Calculated properties

According to ωB97M-V//r²SCAN+rVV10, Hf(NO3)4 adsorbed on a full inhibitor layer of acetic acid (bound by AcOH + OH* → C2H3O2* + H2O; 3.4 per nm²) on amorphous SiO2 with 4.1 OH per nm² (1.45 nm² cell) (remark: not checked against measurements; one patch of a glass that a learned potential made; the slab has a lower form) has a molecular adsorption energy (negative if bound) of -1.55 eV.